DFT results

According to r2SCAN, a Ga atom (bonded to 4 O; 2.56 Å from the defect) at interstitial H (charge -1; as a hydroxyl; nearest metals Ga at 2.3 Å, Ga at 2.6 Å, In at 2.6 Å, Ga at 2.6 Å and In at 2.7 Å) in amorphous In-Ga oxide (In:Ga = 1:1) (remark: such values missed their lab check; a learned potential made the glass; metals trap two of the electrons, and in HSE06 such forms are almost never as stable as charge +1; includes a lasting rearrangement of the glass) has a ⁷¹Ga quadrupolar coupling constant C_Q of 19.9 MHz and an electric field gradient asymmetry parameter of 0.38. According to LAK on r²SCAN geometries, a Ga atom (bonded to 4 O; 3.38 Å from the defect) at an O vacancy with one H 2.2 Å away (charge -1; as H on metal; the missing O was bonded to 1 Ga and 2 Zn; the metals nearest to the vacant site are In at 1.6 Å, In at 1.8 Å, Ga at 2.5 Å, Zn at 2.6 Å and Zn at 3.2 Å) in amorphous In-Ga-Zn oxide (In:Ga:Zn = 2:1:3) (remark: such values missed their lab check; a learned potential made the glass; the structure isn't a minimum in HSE06; metals trap two of the electrons, and in HSE06 such forms are almost never as stable as charge +1; includes a lasting rearrangement of the glass) has a ⁷¹Ga quadrupolar coupling constant C_Q of 7.6 MHz. At the r2SCAN level, a Ga atom (bonded to 5 O; 2.49 Å from the defect) at interstitial H (charge +1; as a hydroxyl; nearest metals Ga at 2.5 Å, In at 2.7 Å, In at 2.8 Å, Ga at 3.1 Å and In at 3.1 Å) in amorphous indium gallium oxide with an atomic In:Ga ratio of 2:1 (remark: such values missed their lab check; a learned potential made the glass; includes a lasting rearrangement of the glass; the sign means little, as η is near 1) shows a ⁷¹Ga quadrupolar coupling constant C_Q of 14.1 MHz and an electric field gradient asymmetry parameter of 0.99. At the HSE06 on r²SCAN geometries level, a Ga atom (bonded to 4 O at 1.80 to 1.89 Å) (the lower in coupling of 2 such) in amorphous gallium zinc oxide with an atomic Ga:Zn ratio of 5:1 (pristine, quenched model 4) (remark: such values missed their lab check; a learned potential made the glass) shows a ⁷¹Ga quadrupolar coupling constant C_Q of 13.9 MHz. According to r2SCAN, a Ga atom (bonded to 4 O; 2.70 Å from the defect) at interstitial H (charge +1; as a hydroxyl; nearest metals Ga at 2.4 Å, Zn at 2.5 Å, Ga at 2.7 Å, Zn at 2.8 Å and In at 2.9 Å) in In-Ga-Zn oxide (amorphous, 1:1:2 metal atomic ratio) (remark: such values missed their lab check; a learned potential made the glass) has a ⁷¹Ga quadrupolar coupling constant C_Q of 14.3 MHz and an electric field gradient asymmetry parameter of 0.28. At the r2SCAN level, a Ga atom (bonded to 4 O at 1.83 to 1.89 Å) (the 3rd highest in coupling of 3 such) in amorphous Ga-Zn oxide (Ga:Zn = 2:1) (defect-free, quenched sample 7) (remark: such values missed their lab check; a learned potential made the glass) shows a ⁷¹Ga quadrupolar coupling constant C_Q of -9.9 MHz and an electric field gradient asymmetry parameter of 0.85. At the HSE06 on r²SCAN geometries level, a Ga atom (bonded to 5 O at 1.88 to 2.06 Å) in amorphous In-Ga oxide (In:Ga = 1:5) (defect-free, quenched sample 4) (remark: such values missed their lab check; a learned potential made the glass; the sign means little, as η is near 1) shows a ⁷¹Ga quadrupolar coupling constant C_Q of -9.4 MHz. At the r2SCAN level, a Ga atom (bonded to 4 O; 3.46 Å from the defect) at interstitial H (charge -1; as H on metal; nearest metals In at 1.8 Å, Ga at 1.9 Å, Ga at 2.7 Å, Ga at 3.2 Å and In at 3.2 Å) in In-Ga-Zn oxide (amorphous, 2:1:1 metal atomic ratio) (remark: such values missed their lab check; a learned potential made the glass; the structure isn't a minimum in HSE06; usually not the lowest form at this charge; includes a lasting rearrangement of the glass; the sign means little, as η is near 1) shows a ⁷¹Ga quadrupolar coupling constant C_Q of -21.4 MHz and an electric field gradient asymmetry parameter of 0.91. According to LAK on r²SCAN geometries, a Ga atom (bonded to 4 O; 3.96 Å from the defect) at interstitial H (charge -1; as a hydroxyl; nearest metals Ga at 2.4 Å, In at 2.7 Å, Ga at 3.0 Å, Ga at 3.3 Å and Ga at 3.4 Å) in In-Ga-Zn oxide (amorphous, 1:4:1 metal atomic ratio) (remark: such values missed their lab check; a learned potential made the glass; metals trap two of the electrons, and in HSE06 such forms are almost never as stable as charge +1; includes a lasting rearrangement of the glass) has a ⁷¹Ga quadrupolar coupling constant C_Q of 29.8 MHz. At the LAK on r²SCAN geometries level, a Ga atom (bonded to 4 O; 3.50 Å from the defect) at interstitial H (charge +1; as a hydroxyl; nearest metals Ga at 2.4 Å, Ga at 2.5 Å, In at 2.7 Å, Ga at 2.9 Å and Ga at 3.0 Å) in In-Ga-Zn oxide (amorphous, 2:3:1 metal atomic ratio) (remark: such values missed their lab check; a learned potential made the glass) shows a ⁷¹Ga quadrupolar coupling constant C_Q of 8.6 MHz. At the HSE06 on r²SCAN geometries level, a Ga atom (bonded to 5 O; 4.00 Å from the defect) at interstitial H (charge -1; as H on metal; nearest metals Zn at 1.6 Å, Ga at 2.1 Å, Ga at 2.4 Å, Zn at 3.0 Å and Zn at 3.1 Å) in amorphous Ga-Zn oxide (Ga:Zn = 1:1) (remark: such values missed their lab check; a learned potential made the glass; usually not the lowest form at this charge) shows a ⁷¹Ga quadrupolar coupling constant C_Q of -2.2 MHz. According to HSE06 on r²SCAN geometries, a Ga atom (bonded to 4 O at 1.83 to 1.93 Å) in In-Ga-Zn oxide (amorphous, 1:3:6 metal atomic ratio) (pristine, quenched model 6) (remark: such values missed their lab check; a learned potential made the glass) has a ⁷¹Ga quadrupolar coupling constant C_Q of 14.8 MHz. At the r2SCAN level, a Ga atom (bonded to 4 O; 3.45 Å from the defect) at an O vacancy holding one H (charge -1; as H on metal; the missing O was bonded to 2 In, 1 Ga and 1 Zn; nearest metals Zn at 2.0 Å, In at 2.2 Å, In at 2.3 Å, Ga at 2.5 Å and Ga at 3.3 Å) in In-Ga-Zn oxide (amorphous, 4:1:1 metal atomic ratio) (remark: such values missed their lab check; a learned potential made the glass; it may ionize in a larger cell; metals trap two of the electrons, and in HSE06 such forms are almost never as stable as charge +1) shows a ⁷¹Ga quadrupolar coupling constant C_Q of 13.8 MHz and an electric field gradient asymmetry parameter of 0.52. At the HSE06 on r²SCAN geometries level, a Ga atom (bonded to 4 O at 1.83 to 1.86 Å) (the higher in coupling of 2 such) in amorphous gallium zinc oxide with an atomic Ga:Zn ratio of 1:5 (pristine, quenched model 4) (remark: such values missed their lab check; a learned potential made the glass) shows a ⁷¹Ga quadrupolar coupling constant C_Q of -14.1 MHz. At the HSE06 on r²SCAN geometries level, a Ga atom (bonded to 4 O; 3.87 Å from the defect) at an O vacancy (charge 0; the missing O was bonded to 1 In, 1 Ga and 1 Zn; nearest metals In at 1.8 Å, Ga at 2.5 Å, Zn at 2.6 Å, Zn at 2.7 Å and In at 3.3 Å) in In-Ga-Zn oxide (amorphous, 3:2:1 metal atomic ratio) (remark: such values missed their lab check; a learned potential made the glass; it may ionize in a larger cell) shows a ⁷¹Ga quadrupolar coupling constant C_Q of 10.9 MHz. According to HSE06 on r²SCAN geometries, a Ga atom (bonded to 4 O at 1.82 to 1.99 Å) in glassy Ga2O3 (pristine, quenched model 5) (remark: such values missed their lab check; a learned potential made the glass) has a ⁷¹Ga quadrupolar coupling constant C_Q of 22.5 MHz. At the HSE06 on r²SCAN geometries level, a Ga atom (bonded to 4 O; 3.47 Å from the defect) at interstitial H (charge +1; as a hydroxyl; nearest metals Zn at 2.5 Å, Ga at 2.5 Å, Zn at 2.5 Å, In at 2.7 Å and In at 2.7 Å) in In-Ga-Zn oxide (amorphous, 2:1:2 metal atomic ratio) (remark: such values missed their lab check; a learned potential made the glass; includes a lasting rearrangement of the glass) shows a ⁷¹Ga quadrupolar coupling constant C_Q of 30.4 MHz. At the LAK on r²SCAN geometries level, a Ga atom (bonded to 4 O; 3.23 Å from the defect) at an O vacancy holding one H (charge +1; as H on metal; the missing O was bonded to 1 In, 1 Ga and 1 Zn; nearest metals Zn at 2.0 Å, Ga at 2.0 Å, In at 2.9 Å, Ga at 3.1 Å and Ga at 3.2 Å) in amorphous In-Ga-Zn oxide (In:Ga:Zn = 1:2:1) (remark: such values missed their lab check; a learned potential made the glass) shows a ⁷¹Ga quadrupolar coupling constant C_Q of 14.0 MHz. At the LAK on r²SCAN geometries level, a Ga atom (with a share of the trapped electrons; neighbours O at 1.88, 1.93 and 1.94 Å; nearest metal Zn at 2.40 Å; 1.53 Å from the defect) at an O vacancy with one H 3.6 Å away (charge -1; as H on metal; the missing O was bonded to 2 In and 1 Zn; the metals nearest to the vacant site are Zn at 1.4 Å, Ga at 1.5 Å, In at 2.4 Å, Zn at 2.9 Å and Zn at 3.5 Å) in a-InGaZnO4 cooled at a rate of 3 × 10¹² K/s (remark: such values missed their lab check; a learned potential made the glass; metals trap two of the electrons, and in HSE06 such forms are almost never as stable as charge +1) shows a ⁷¹Ga quadrupolar coupling constant C_Q of -31.9 MHz and an electric field gradient asymmetry parameter of 0.43. According to r2SCAN, a Ga atom (bonded to 5 O; 3.50 Å from the defect) at an O vacancy (charge +2; the missing O was bonded to 3 Ga; nearest metals Ga at 1.9 Å, Ga at 2.2 Å, Ga at 2.6 Å, In at 2.8 Å and Ga at 3.1 Å) in amorphous In-Ga oxide (In:Ga = 1:2) (remark: such values missed their lab check; a learned potential made the glass; includes a lasting rearrangement of the glass) has a ⁷¹Ga quadrupolar coupling constant C_Q of 16.5 MHz and an electric field gradient asymmetry parameter of 0.58. At the HSE06 on r²SCAN geometries level, a Ga atom (bonded to 4 O; 2.43 Å from the defect) at interstitial H (charge -1; as H on metal; nearest metals In at 1.8 Å, In at 2.3 Å, Ga at 2.4 Å, Ga at 2.7 Å and Ga at 3.1 Å) in In-Ga-Zn oxide (amorphous, 1:3:2 metal atomic ratio) (remark: such values missed their lab check; a learned potential made the glass; usually not the lowest form at this charge; includes a lasting rearrangement of the glass) shows a ⁷¹Ga quadrupolar coupling constant C_Q of 11.8 MHz. According to HSE06 on r²SCAN geometries, a Ga atom (neighbours O at 1.85, 1.87 and 1.91 Å; H at 1.58 Å; nearest metal Zn at 2.96 Å; 1.58 Å from the defect) at an O vacancy holding two H (charge +2; as one H on metal and a hydroxyl; the missing O was bonded to 1 Ga and 3 Zn; nearest metals Ga at 1.7 Å, Zn at 2.3 Å, Zn at 2.8 Å, Zn at 3.0 Å and Zn at 3.4 Å) in amorphous Ga-Zn oxide (Ga:Zn = 1:2) (remark: such values missed their lab check; a learned potential made the glass) has a ⁷¹Ga quadrupolar coupling constant C_Q of -19.0 MHz and an electric field gradient asymmetry parameter of 0.78. At the LAK on r²SCAN geometries level, a Ga atom (bonded to 4 O; 3.45 Å from the defect) at an O vacancy (charge 0; the missing O was bonded to 1 In and 2 Zn; nearest metals Zn at 1.7 Å, Zn at 1.8 Å, In at 1.8 Å, In at 3.2 Å and Ga at 3.5 Å) in In-Ga-Zn oxide (amorphous, 3:1:2 metal atomic ratio) (remark: such values missed their lab check; a learned potential made the glass) shows a ⁷¹Ga quadrupolar coupling constant C_Q of 19.3 MHz.